formula  symmetry  case  functional  atomic volume [Å3/atom]
InMo6S8 Chevrel phase  -  -  PET-OMat-S (machine-learned potential)  18.9
SnGaNi6  P-6m2  +2.4% (0001) biaxial strain  SevenNet-l3i5 (machine-learned potential)  12.5